Simulation summary

* VMo<sub>2</sub>CrN<sub>4</sub> (vanadium molybdenum chromium nitride) (space group P-6m2, hexagonal), (11-20) surface plane, 6.9 Å slab: GGA-PBEsol surface energy σ 2.96 J m-2
* AgH<sub>3</sub>NBr(010) slab (space group P2<sub>1</sub>/m, monoclinic), 5.9 Å slab: r2SCAN meta-GGA surface energy σ 0.13 J m-2
* BaBePH (space group P3m1, trigonal): HSE06 hybrid DFT theoretical band gap 2.09 eV
* SbN<sub>2</sub>Te<sub>2</sub> (space group P-1, triclinic), neutral vacancy on the Sb sublattice, 35-atom host supercell, chemical potentials taken from the elemental phases: r2SCAN+D3(BJ) ΔE<sub>f</sub> 0.51 eV
* chalcopyrite CdSiAs<sub>2</sub>, Cd-site Y, 1 out of 8: GGA-PBEsol (remark: doubtful) total spin magnetic moment of the cell 0.236 μB, largest atomic spin magnetic moment 0.036 μB
* YScTe (space group P4/nmm), (100) surface, 8.4 Å film: HLE17 workfunction 3.81 eV
* SrLaCu<sub>2</sub>Sb<sub>2</sub> (strontium lanthanum copper antimonide) (space group P-3m1, trigonal), La-site K, 1 out of 4: PET-MAD-S 1.6 (machine-learned potential) energy of substitution 1.45 eV
* Sn<sub>4</sub>PtS<sub>8</sub>Se<sub>2</sub> (space group P3m1, trigonal), Sn-site Sb (site 2 of 4), 25% Sb doping: HSE06+D3(BJ) theoretical ε(lowest unoccupied) − ε(highest occupied) 0.000 eV